Computed values

* monoclinic ZrO2 in P21/c, #14, Ge–Ga defect pair (Ge_Zr–Ga_Zr), charge 0, spin 1/2, about C1 symmetry, nucleus: Zr with 7 O at 2.02 to 2.37 Å, 2.37 Å from the atom with the most spin: DD-PBE0 on HSE06 geometries (remark: a lower, rearranged state exists; the isotropic part is numerically unsure by about 3 MHz; the isotropic part lacks core polarization) isotropic ⁹¹Zr hyperfine coupling a -5.84 MHz
* HfZrO4 in Pc, #7, La–Ga defect pair (La_Hf–Ga_Hf), polar orthorhombic phase, Hf and Zr in alternate (001) planes, charge -1, spin 1/2, about C1 symmetry, nucleus: Zr with 7 O at 2.05 to 2.24 Å, 2.24 Å from the atom with the most spin: HSE06 (remark: this charge is never the stable one; the isotropic part is numerically unsure by about 3 MHz; the isotropic part lacks core polarization) isotropic ⁹¹Zr hyperfine coupling a 13.9 MHz